DFT results

* Pnma SrCaGe(101) on Pmn21 Cu2ZnSiS4(110): r2SCAN+rVV10 work of separation 1.12 J/m², shortest distance across 2.30 Å, interface dipole -1.11 eV
* Ta2AlC(0001)/Mo2C(010) interface: r2SCAN+rVV10 work of separation 5.38 J/m², shortest distance across 2.16 Å, contact potential 0.708 eV
* cubic GaN(110)/RbCl(100) interface: r2SCAN+rVV10 work of separation 0.656 J/m², shortest distance across 2.65 Å, interface dipole 2.04 eV
* fcc Co(100)/CoPt(001) interface: r2SCAN+rVV10 work of separation 4.75 J/m², shortest distance across 2.31 Å, contact potential 0.147 eV
* MgO(100)/YCuO2(11-20) interface: r2SCAN+rVV10 work of separation 1.06 J/m², shortest distance across 2.26 Å, interface dipole 0.323 eV
* trigonal La2O3(0001)/SnS(100) interface: r2SCAN+rVV10 work of separation 0.431 J/m², shortest distance across 2.32 Å, interface dipole -0.648 eV
* RbF(100)/MoSe2(0001) interface: r2SCAN+rVV10 work of separation 0.245 J/m², shortest distance across 3.57 Å, interface dipole -0.616 eV
* Pnma PdGe(011) on P63mc MoN(10-11): r2SCAN+rVV10 work of separation 2.40 J/m², shortest distance across 1.88 Å, contact potential 0.813 eV
* BaTe(100)/Mg2Ge(110) interface: r2SCAN+rVV10 work of separation 0.498 J/m², shortest distance across 3.09 Å, interface dipole -1.21 eV
* NbSe2(0001)/tetragonal BaTiO3(100) interface: r2SCAN+rVV10 (remark: this method failed a lab check: work of separation) work of separation 0.573 J/m²
* Cu(111)/Ag3PS4(100) interface, lattice match 2: r2SCAN+rVV10 (remark: this method failed a lab check: work of separation) work of separation 1.29 J/m²
* Co2FeSi(110)/ZrRh3(110) interface: r2SCAN+rVV10 work of separation 4.68 J/m², shortest distance across 2.39 Å, contact potential 0.505 eV